DFT results

formula & space group & case & method & remark & V/N [Å3/atom] \\
\hline
Al$_3$N$_2$As & I-4m2, No. 119 & ε$_{biax}$ = +1.5% in the (001) plane & DFT (LDA) & - & 13 \\
LaAg2Pb2 & I4/mmm & - & SCAN+rVV10 & - & 26 \\
YSn$_2$N$_3$ & I4/mmm, No. 139 & - & OFR2 & - & 14 \\
BaSrLa$_2$N$_2$O$_2$ & R3m, No. 160 & R3m ordered phase, 40% dissimilar pairs & DFT-r2SCAN & - & 19 \\
Zr3TiPt4Pd8 & I4/mmm & - & DFT-r2SCAN & - & 16 \\
Mn$_6$Te$_5$S & R3, No. 146 & uniaxially strained by +1.6% along [11-20] & PET-OMat-S (machine-learned potential) & doubtful: it relaxed to a cell whose proportions differ from the given one's by over 8% & 22 \\
PtTa$_2$Te$_6$ & P-1, No. 2 & - & r²SCAN+D3(BJ) & - & 27 \\
MgCN$_2$ & R-3m, No. 166 & ε$_{biax}$ = -1.5% in the (11-20) plane & DFT-HSE06 & - & 11 \\
LiCuAlGaSe$_4$ & C2, No. 5 & - & PET-OMAD-S (machine-learned potential) & - & 22 \\
TaPt5 & C2/m & - & DFT-r2SCAN & - & 16 \\
Rh$_4$CuAl$_5$ & P4/mmm, No. 123 & ε$_{biax}$ = -2.4% in the (001) plane & DFT-PBEsol & - & 13 \\
Fe4NiGa2 & R-3m & +0.75% biaxial strain in the (0001) plane & PET-OMat-S (machine-learned potential) & - & 12 \\